DFT results

## 2×1 reconstruction of Si(100) with one OH and one H coadsorbed on each dimer and OH at the same end of every dimer in a row, reaction O-H* + MoO2Cl2 → O-MoO2Cl* + HCl, A = 1.18 nm² per cell
HSE06-D3(BJ)//r2SCAN+rVV10 results
remark: r2SCAN+rVV10 missed its lab check on barriers
activation barrier (from the adsorbed state): 0.76 eV
transition-state energy (relative to the separated reactants): -0.29 eV

## α-cristobalite SiO2(101) with 4.9 single silanols per nm², reaction O-GaEt2* + NH3 → O-GaEt(NH2)* + C2H6 (co-reactant's ligand exchange; following O-H* + GaEt3 → O-GaEt2* + C2H6; the grafted Ga is bonded to one O and one OH of the surface), 1.63 nm² cell
RPBE//r2SCAN+rVV10 results
remark: r2SCAN+rVV10 missed its lab check on barriers
activation barrier (from the adsorbed state): 1.34 eV
transition-state energy (relative to the separated reactants): 0.61 eV
reverse barrier (from the adsorbed products): 1.14 eV